Rh2NiCuAl4 (space group Amm2) by AM05 (remark: doubtful: it includes the strain energy of another functional's geometry) => E_form -0.75 eV/atom
FePtPdMn (space group I-4m2) by RPA@PBEsol (remark: doubtful: it includes the strain energy of another functional's geometry) => E_form -0.38 eV/atom
CdCr2VO6 (space group R3) by r2SCAN meta-GGA => E_form -2.20 eV/atom
CBr4 (space group Fdd2) by DFT-LDA (remark: doubtful: it includes the strain energy of another functional's geometry) => E_form -0.05 eV/atom
MgHg₂Te₃ (space group Cc, no. 9) by r2SCAN meta-GGA => E_form -0.47 eV/atom
KrF₃ (space group P2₁/c, no. 14) by rVV10 => E_form -0.11 eV/atom
CaTiSe₃ (space group Pm3̄m, no. 221) by r2SCAN meta-GGA => E_form -1.33 eV/atom
CdGaSbSe (space group R3m, no. 160) by DFT (PBEsol) => E_form -0.33 eV/atom
Hf₃ScGe₄Sb₄ (space group P1̄, no. 2) by DFT (PBEsol) => E_form -0.57 eV/atom
Sc₃BN₄ (space group P6̄m2, no. 187) by PET-OMAD-S (machine-learned potential) => E_form -1.10 eV/atom
Sc3HfN4 (space group Cmmm) by HSE06 hybrid DFT (remark: doubtful: it includes the strain energy of another functional's geometry) => E_form -2.13 eV/atom
TiRuIr₂Si₅ (space group P3m1, no. 156) by DFT (PBEsol) => E_form -0.56 eV/atom
Sr₆SnSiNF (space group F4̄3m, no. 216) by r²SCAN+SOC => E_form -1.22 eV/atom
Ti₂TaMoGe₂ (space group Pmc2₁, no. 26) by vdW-DF-C09 (remark: doubtful: it includes the strain energy of another functional's geometry) => E_form -0.53 eV/atom
Cu₂TiN₂ (space group P3̄m1, no. 164) by r²SCAN+SOC => E_form -0.48 eV/atom
MgRuGa (space group Cmcm, no. 63) by r2SCAN meta-GGA => E_form -0.27 eV/atom